First-principles data

With r²SCAN+rVV10, we obtain for RbTlLaYSe4 [P2/m, #10] a bulk modulus of 41 GPa. With r²SCAN, we obtain for ZrIr2Zn(001) surface [P4/mmm, #123] a workfunction of 3.03 eV. Calculations on Ba2CuScO4 [P4/mmm] with HSE yield a total magnetic moment per atom of 0.00 Bohr magnetons per atom. Calculations on Al35SbB12N48 [P1, #1] with r²SCAN yield a formation energy per atom of -1.28 eV per atom. With HSE, we obtain for EuCuSnGe24Si32P5 [P1, #1] a calculated energy gap of 0.57 eV. With r²SCAN+rVV10, we obtain for Bi3Mn2SbS8 [Cm, #8] an area-normalized exfoliation energy of 32.8 meV Å⁻² and an E_exf (no vdW term) of 14.2 meV Å⁻². With r²SCAN+rVV10, we obtain for LiCuSiS3 [Cc] a volumetric mass density of 2.97 g cm⁻³, an energy relative to the most stable decomposition products of 9 meV atom⁻¹ and a cohesion energy of 4.17 eV per atom. With HSEsol, we obtain for CsCuHgSiS4 [I2_12_12_1, #24] a total magnetic moment per atom of 0.00 Bohr magnetons per atom. Calculations on KBa5BiZn3Ge5O21 [P2, #3] with r²SCAN yield a surface oxygen vacancy formation energy of -0.98 eV. Calculations on LiMgSb [P6_3mc, #186] with r²SCAN+rVV10 yield a mean atomic volume of 24.1 Å^3/atom. Calculations on Cu3Au-type Pt3Ge with r²SCAN yield a G-modulus of 52 GPa and a Young modulus of 146 GPa. Calculations on CdAl2Te4 [Pc, #7] with derived from a search for surface states (r²SCAN+rVV10) yield a bulk bandgap retention at the surface with a semilocal functional of 78 %. Calculations on La4Zn3O9 [Pnma, #62] (element: O, temperature: 1200, vacancies: 2) with PET-MAD corrected by r²SCAN+U, by classical dynamics (remark: from a line fitted to a curved Arrhenius plot) yield an activation energy of oxygen self-diffusion with 2% vacancies on the oxygen sublattice from molecular dynamics with a DFT-corrected interatomic potential of 1.18 eV. With r²SCANh, we obtain for CaSiP2 [Fdd2] a calculated energy gap of 2.09 eV. With HSE, we obtain for Tl3AsS3 [R3m, #160] a calculated energy gap of 1.50 eV. With r²SCAN, we obtain for Hf3AgC2 [P6_3/mmc, #194] a mean atomic volume of 15.4 Å^3/atom.